Formula; System; Functional; Remark; Result
Si–Si bond scission by HF₂⁻ in water for the silicon model cluster SiF₃–SiH₂F; 1 M etchant, 3 more waters treated explicitly, associative channel; ωB97M-V/SMD//B3LYP-D4; this method missed its lab check; "electronic energy of the entrance-channel complex relative to the separated-reactant asymptote -34.3 kJ mol⁻¹; electronic energy of the first transition state (Si–O bond formation with hydrogen transfer) with respect to the isolated reactants -28.7 kJ mol⁻¹; electronic energy of the first intermediate (adduct) relative to the separated reactants -71.5 kJ mol⁻¹; electronic energy of the second transition state relative to the separated reactants (Si-F forms, Si-O breaks and 3 H transfers) -38.6 kJ/mol; electronic energy of the second reaction intermediate (adduct) measured from the reactants at infinite separation -98.7 kJ mol⁻¹; electronic energy of the third transition state relative to the separated reactants, Si-F forms and H transfer -82.6 kJ mol⁻¹"
the aqueous cleavage of the Ge-Si bond of Ge(OH)3-SiH3 (a cluster model of SiGe) by HF2⁻ with NH4⁺; 3 further explicit waters, etchant at 1 mol/L, its parts already together, associative path; ωB97M-V/SMD//B3LYP-D4; this method missed its lab check; "electronic energy of the entrance-channel complex relative to the separated-reactant asymptote -51.3 kJ mol⁻¹; E_el(TS1, Ge-F formation) − E_el(separated reactants) -22.8 kJ mol⁻¹; ΔE_elec of the intermediate (adduct) vs. separated reactants -34.4 kJ mol⁻¹; electronic energy of TS2 (Ge–Si bond cleavage and 2 H transfers) relative to separated reactants 99.2 kJ mol⁻¹; electronic energy ΔE of the product complex referenced to the free reactants -49.8 kJ mol⁻¹"
HO₂⁻(aq) oxidation of the Si–C bond of the SiC or SiCO cluster model Si(OH)F₂–CH₂SiH₃; extra explicit H2O: 3, etchant: 1 mol/L, reaction type: multistep oxidation; ωB97M-V/SMD//B3LYP-D4; this method missed its lab check; "electronic energy of the entrance-channel complex relative to the separated-reactant asymptote -85.6 kJ mol⁻¹; E_el(TS1, Si-O formation) − E_el(separated reactants) -44.8 kJ mol⁻¹; ΔE_elec of the intermediate (adduct) vs. separated reactants -91.2 kJ mol⁻¹; electronic energy ΔE of the product complex referenced to the free reactants -422.1 kJ mol⁻¹"
aqueous-phase Si–F scission of Si(OH)₃-F by the OH⁻ ion; 1 M etchant, 4 more waters treated explicitly, associative channel; ωB97M-V/SMD//B3LYP-D4; this method missed its lab check; "electronic energy of the entrance-channel complex relative to the separated-reactant asymptote -99.4 kJ mol⁻¹; TS1 electronic energy relative to infinitely separated reactants (Si-O bond forming, 2 H transfers) -48.1 kJ mol⁻¹; ΔE_elec of the intermediate (adduct) vs. separated reactants -106.1 kJ mol⁻¹; electronic energy of TS2 (Si-F bond cleavage) relative to the separated reactants -85.9 kJ mol⁻¹; electronic energy ΔE of the product complex referenced to the free reactants -113.1 kJ mol⁻¹"
aqueous cleavage of the Si-O bond of Si(OSiH3)2(O⁻)-OSiH3 (a cluster model of SiO2 in an alkali) by water; 3 additional explicit water molecules, pure water, associative mechanism; ωB97M-V/SMD//B3LYP-D4; this method missed its lab check; "electronic energy of the entrance-channel complex relative to the separated-reactant asymptote -58.0 kJ mol⁻¹; electronic energy of the first transition state (Si–O bond formation with hydrogen transfer) with respect to the isolated reactants -5.4 kJ mol⁻¹; ΔE_elec of the intermediate (adduct) vs. separated reactants -61.3 kJ mol⁻¹; electronic energy of TS2 (Si-O bond cleavage) relative to the separated reactants -24.2 kJ mol⁻¹; electronic energy ΔE of the product complex referenced to the free reactants -51.4 kJ mol⁻¹"
aqueous HF cleavage of the B-N bond of the B(NH₂)₂-NHB(NH₂)₂ cluster, a model of boron nitride; 1 M etchant, 3 more waters treated explicitly, associative channel; ωB97M-V/SMD//B3LYP-D4; this method missed its lab check; "electronic energy of the entrance-channel complex relative to the separated-reactant asymptote -62.4 kJ mol⁻¹; E_el(TS1, B-F formation) − E_el(separated reactants) -34.6 kJ mol⁻¹; electronic energy of the first intermediate (adduct) relative to the separated reactants -83.8 kJ mol⁻¹; electronic energy change from the isolated reactants to transition state 2 (hydrogen transfer) -39.2 kJ mol⁻¹; electronic energy of the second reaction intermediate (adduct) measured from the reactants at infinite separation -44.1 kJ mol⁻¹; ΔE(TS3, H transfer) relative to isolated reactants -38.6 kJ mol⁻¹"
wet-chemical oxidation of the Si-Si bond in the silicon model cluster SiH₃-SiH₃ by aqueous HO₂⁻; extra explicit H2O: 6, etchant: 1 mol/L, reaction type: multistep oxidation; ωB97M-V/SMD//B3LYP-D4; this method missed its lab check; "electronic energy of the entrance-channel complex relative to the separated-reactant asymptote -20.0 kJ mol⁻¹; E_el(TS1, Si-O formation) − E_el(separated reactants) -22.8 kJ mol⁻¹; ΔE_INT with the bond unbroken vs. separated reactants -33.1 kJ mol⁻¹; electronic energy of the second transition state relative to the separated reactants (Si-O forms, Si-Si breaks and O-O breaks) 12.6 kJ/mol; electronic energy ΔE of the product complex referenced to the free reactants -555.2 kJ mol⁻¹"
acid hydrolysis of the Si–O bond in the SiO₂ cluster model Si(OSiH₃)(OH)₂-OSiH₃ by aqueous H₃O⁺; with 1 more explicit water and 1 M etchant, adduct-forming associative path; ωB97M-V/SMD//B3LYP-D4; "this method missed its lab check; with so few waters the separated reactants lie too high, so the etchant seems too reactive"; "electronic energy of the entrance-channel complex relative to the separated-reactant asymptote -30.5 kJ mol⁻¹; electronic energy of the first transition state (Si–O bond formation with hydrogen transfer) with respect to the isolated reactants 16.0 kJ mol⁻¹; ΔE_elec of the intermediate (adduct) vs. separated reactants 11.7 kJ mol⁻¹; ΔE(TS2, Si–O cleavage + H transfer) vs. separated reactants 18.8 kJ mol⁻¹; electronic energy ΔE of the product complex referenced to the free reactants -10.4 kJ mol⁻¹"
hydrolytic Si–N scission mediated by aqueous NH₃ in a Si(NH₂)(OH)₂-N(SiH₃)₂ cluster representing silicon nitride; 1 M etchant, 3 more waters treated explicitly, associative channel; ωB97M-V/SMD//B3LYP-D4; this method missed its lab check; "electronic energy of the entrance-channel complex relative to the separated-reactant asymptote -52.9 kJ mol⁻¹; electronic energy of the first transition state (Si–O bond formation with hydrogen transfer) with respect to the isolated reactants -16.1 kJ mol⁻¹; electronic energy of the first intermediate (adduct) relative to the separated reactants -41.7 kJ mol⁻¹; electronic energy change from the isolated reactants to transition state 2 (hydrogen transfer) -11.1 kJ mol⁻¹; electronic energy of the second reaction intermediate (adduct) measured from the reactants at infinite separation -64.5 kJ mol⁻¹; ΔE(TS3, H transfer) relative to isolated reactants -12.5 kJ mol⁻¹"
the aqueous cleavage of the Si-C bond of Si(OSiH3)2(OH)-CH3 (a cluster model of a low-k organosilicate) by NH2O⁻; 3 further explicit waters, etchant at 1 mol/L, associative path; ωB97M-V/SMD//B3LYP-D4; this method missed its lab check; "electronic energy of the entrance-channel complex relative to the separated-reactant asymptote -85.5 kJ mol⁻¹; electronic energy of the first transition state relative to the separated reactants (2 Si-O bonds form and H transfer) 26.8 kJ/mol; ΔE_elec of the intermediate (adduct) vs. separated reactants -23.6 kJ mol⁻¹; ΔE(TS2, Si–C cleavage + H transfer) vs. separated reactants 52.5 kJ mol⁻¹; electronic energy ΔE of the product complex referenced to the free reactants -154.9 kJ mol⁻¹"
the aqueous cleavage of the Sc-O bond of Sc(OH)2(H2O)-OSi(OH)3 (a cluster model of a silicate of Sc) by HF; 3 further explicit waters, etchant at 1 mol/L, a path on which the metal first binds the new group; ωB97M-V/SMD//B3LYP-D4; "this method missed its lab check; includes the metal's uptake of water; the metal may hold too few waters; forms with a further bridge, which can be much lower, were left out"; "electronic energy of the entrance-channel complex relative to the separated-reactant asymptote -152.9 kJ mol⁻¹; E_el(TS1, Sc-F formation) − E_el(separated reactants) -125.7 kJ mol⁻¹; ΔE_elec (separated reactants → INT, bond intact, new metal-bound group other than H2O) -179.0 kJ mol⁻¹; electronic energy of TS2 (Sc-O bond cleavage) relative to the separated reactants -125.0 kJ mol⁻¹; electronic energy ΔE of the product complex referenced to the free reactants -152.3 kJ mol⁻¹"
H₂O₂-induced oxidation in water of the In–P linkage in an In(OH)₂(H₂O)–PH₂ cluster representing InP; extra explicit H2O: 2, etchant: 1 mol/L, reaction type: multistep oxidation; ωB97M-V/SMD//B3LYP-D4; "this method missed its lab check; includes the metal's uptake of water; the metal may hold too few waters"; "electronic energy of the entrance-channel complex relative to the separated-reactant asymptote -77.1 kJ mol⁻¹; electronic energy of the first intermediate relative to the separated reactants (with the bond whole and no new group other than water on the metal after the oxidant has split) -388.6 kJ/mol; electronic energy of the second intermediate relative to the separated reactants (with the bond whole and a new group other than water on the metal after the oxidant has split) -387.8 kJ/mol; ΔE_el for separated reactants → TS3 (2 H transferred) -350.2 kJ mol⁻¹; electronic energy of the third intermediate relative to the separated reactants (with the bond whole and a new group other than water on the metal after the oxidant has split) -386.7 kJ/mol; electronic energy of the fourth transition state relative to the separated reactants (In-O forms) -368.6 kJ/mol"
aqueous Si-O hydrolysis of low-k OSG (cluster model Si(CH₃)₂(OH)-OH); 3 additional explicit water molecules, pure water, associative mechanism; ωB97M-V/SMD//B3LYP-D4; this method missed its lab check; "electronic energy of the entrance-channel complex relative to the separated-reactant asymptote -36.3 kJ mol⁻¹; TS1 electronic energy relative to infinitely separated reactants (Si-O bond forming, 3 H transfers) 85.2 kJ mol⁻¹; electronic energy of the first intermediate (adduct) relative to the separated reactants 68.3 kJ mol⁻¹; electronic energy change from the isolated reactants to transition state 2 (hydrogen transfer) 83.1 kJ mol⁻¹; electronic energy of the second reaction intermediate (adduct) measured from the reactants at infinite separation 74.6 kJ mol⁻¹; ΔE(TS3, H transfer) relative to isolated reactants 83.0 kJ mol⁻¹"
the aqueous cleavage of the Si-N bond of Si(SiH3)3-NHSiH3 (a cluster model of silicon-rich nitride) by F⁻; 3 further explicit waters, etchant at 1 mol/L, associative path; ωB97M-V/SMD//B3LYP-D4; this method missed its lab check; "electronic energy of the entrance-channel complex relative to the separated-reactant asymptote -31.3 kJ mol⁻¹; E_el(TS1, Si-F formation) − E_el(separated reactants) -20.2 kJ mol⁻¹; electronic energy of the first intermediate (adduct) relative to the separated reactants -37.1 kJ mol⁻¹; electronic energy change from the isolated reactants to transition state 2 (hydrogen transfer) 10.9 kJ mol⁻¹; electronic energy of the second reaction intermediate (adduct) measured from the reactants at infinite separation 4.3 kJ mol⁻¹"
hydrolytic cleavage of Si-O in Si(OH)₃-OH facilitated by H₃PO₄, in water; 1 M etchant, 3 more waters treated explicitly, associative channel; ωB97M-V/SMD//B3LYP-D4; this method missed its lab check; electronic energy of the entrance-channel complex relative to the separated-reactant asymptote -52.0 kJ mol⁻¹
Mo–O bond cleavage in MoO₂(OH)-OMoO₂OH (a cluster model of MoO₃) by HBr in aqueous solution; explicit solvation by 3 extra waters, 1 molar etchant in preassociated form, bond from metal to entering group formed first; ωB97M-V/SMD//B3LYP-D4; "this method missed its lab check; includes the metal's uptake of water; the metal may hold too few waters; forms with a further bridge, which can be much lower, were left out"; "electronic energy of the entrance-channel complex relative to the separated-reactant asymptote -77.4 kJ mol⁻¹; ΔE_elec (separated reactants → INT, bond intact, new metal-bound group other than H2O) -75.2 kJ mol⁻¹; electronic energy ΔE of the product complex referenced to the free reactants -60.7 kJ mol⁻¹"
the aqueous cleavage of the Si-O bond of SiF3-OSiH3 (a cluster model of SiO2) by F⁻; 1 further explicit water, etchant at 1 mol/L, associative path; ωB97M-V/SMD//B3LYP-D4; "this method missed its lab check; with so few waters the separated reactants lie too high, so the etchant seems too reactive"; "electronic energy of the entrance-channel complex relative to the separated-reactant asymptote -10.4 kJ mol⁻¹; electronic energy of the first intermediate (adduct) relative to the separated reactants -101.8 kJ mol⁻¹; relative electronic energy of TS2 (Si-F forming and H transfer) vs. separated reactants -36.6 kJ mol⁻¹; electronic energy of the second reaction intermediate (adduct) measured from the reactants at infinite separation -119.3 kJ mol⁻¹; ΔE(TS3, H transfer) relative to isolated reactants -50.6 kJ mol⁻¹; electronic energy of INT3 (adduct) relative to the separated reactants -93.1 kJ mol⁻¹"
oxidation of the SiGe model compound GeH₂(SiH₃)–H at the Ge–H bond with ClO⁻ in aqueous solution; +3 explicit H2O, 1 M etchant, 1-step oxidation; ωB97M-V/SMD//B3LYP-D4; this method missed its lab check; "electronic energy of the entrance-channel complex relative to the separated-reactant asymptote -19.4 kJ mol⁻¹; electronic energy of the transition state relative to the separated reactants (Ge-O forms, H-O forms, Ge-H breaks and O-Cl breaks) 79.3 kJ/mol; electronic energy ΔE of the product complex referenced to the free reactants -383.4 kJ mol⁻¹"
NH₃-mediated Si–O bond hydrolysis in Si(OSiH₃)(OH)F–OSiH₃ (SiO₂ cluster model) in water; 1 M etchant, 3 more waters treated explicitly, associative channel; ωB97M-V/SMD//B3LYP-D4; this method missed its lab check; "electronic energy of the entrance-channel complex relative to the separated-reactant asymptote -65.2 kJ mol⁻¹; electronic energy of the first transition state (Si–O bond formation with hydrogen transfer) with respect to the isolated reactants -23.7 kJ mol⁻¹; ΔE_elec of the intermediate (adduct) vs. separated reactants -75.1 kJ mol⁻¹; electronic energy of TS2 (Si-O bond cleavage) relative to the separated reactants -32.6 kJ mol⁻¹; electronic energy ΔE of the product complex referenced to the free reactants -58.7 kJ mol⁻¹"
the aqueous cleavage of the Al-As bond of Al(OH)2(H2O)-AsH2 (a cluster model of AlAs) by H3PO4; 3 further explicit waters, etchant at 1 mol/L, a path on which the metal first binds the new group; ωB97M-V/SMD//B3LYP-D4; "this method missed its lab check; includes the metal's uptake of water; the metal may hold too few waters"; "electronic energy of the entrance-channel complex relative to the separated-reactant asymptote -99.5 kJ mol⁻¹; E_el(TS1, Al-O formation) − E_el(separated reactants) -53.7 kJ mol⁻¹; electronic energy of the first intermediate (bond intact, new non-water ligand on the metal) relative to the separated reactants -84.0 kJ mol⁻¹; electronic energy of the second transition state (2 hydrogen transfers) with respect to the isolated reactants -65.7 kJ mol⁻¹; electronic energy change from separated reactants to the second intermediate, in which the metal has gained a ligand other than water and the bond is still intact -132.7 kJ mol⁻¹; ΔE(TS3, H transfer) relative to isolated reactants -71.2 kJ mol⁻¹"
the aqueous cleavage of the Si-O bond of Si(GeH3)3-OH (a cluster model of SiGe) by HF with H3O⁺; 3 further explicit waters, etchant at 1 mol/L, its parts already together, associative path; ωB97M-V/SMD//B3LYP-D4; this method missed its lab check; "electronic energy of the entrance-channel complex relative to the separated-reactant asymptote -45.0 kJ mol⁻¹; electronic energy of the first transition state (Si–F bond formation with hydrogen transfer) with respect to the isolated reactants -18.0 kJ mol⁻¹; ΔE_elec of the intermediate (adduct) vs. separated reactants -35.4 kJ mol⁻¹; electronic energy ΔE of the product complex referenced to the free reactants -64.1 kJ mol⁻¹"
the aqueous cleavage of the Si-N bond of Si(NH2)3-NH2 (a cluster model of silicon nitride) by HF2⁻; 1 further explicit water, etchant at 1 mol/L, associative path; ωB97M-V/SMD//B3LYP-D4; "this method missed its lab check; with so few waters the separated reactants lie too high, so the etchant seems too reactive"; "electronic energy of the entrance-channel complex relative to the separated-reactant asymptote -27.8 kJ mol⁻¹; E_el(TS1, Si-F formation) − E_el(separated reactants) -11.9 kJ mol⁻¹; ΔE_elec of the intermediate (adduct) vs. separated reactants -81.2 kJ mol⁻¹; electronic energy of TS2 (Si-N bond cleavage) relative to the separated reactants -51.2 kJ mol⁻¹; electronic energy ΔE of the product complex referenced to the free reactants -108.5 kJ mol⁻¹"
Al–N bond cleavage in AlCl₂(H₂O)-NH₂ (a cluster model of AlN) by HCl in aqueous solution; explicit solvation by 3 extra waters, 1 molar etchant in preassociated form, bond from metal to entering group formed first; ωB97M-V/SMD//B3LYP-D4; "this method missed its lab check; includes the metal's uptake of water; the metal may hold too few waters"; "electronic energy of the entrance-channel complex relative to the separated-reactant asymptote -110.6 kJ mol⁻¹; E_el(TS1, Al-Cl formation) − E_el(separated reactants) -71.1 kJ mol⁻¹; ΔE_elec (separated reactants → INT, bond intact, new metal-bound group other than H2O) -87.9 kJ mol⁻¹; ΔE(TS2, Al–N cleavage + H transfer) vs. separated reactants -19.8 kJ mol⁻¹; electronic energy ΔE of the product complex referenced to the free reactants -77.4 kJ mol⁻¹"
the aqueous cleavage of the W-O bond of WO2(OH)-OWO2OH (a cluster model of WO3) by water; 6 further explicit waters, in pure water, hydrolysis; ωB97M-V/SMD//B3LYP-D4; "this method missed its lab check; includes the metal's uptake of water; the metal may hold too few waters; forms with a further bridge, which can be much lower, were left out"; "electronic energy of the entrance-channel complex relative to the separated-reactant asymptote -155.3 kJ mol⁻¹; electronic energy of the W–O bond-breaking TS with respect to the isolated reactants -101.5 kJ mol⁻¹; electronic energy ΔE of the product complex referenced to the free reactants -108.3 kJ mol⁻¹"